Calculated properties

r2SCAN+rVV10 predicts that the CuPS(0 1 0) surface [Pnma] has a surface energy per unit area of 0.73 J/m2.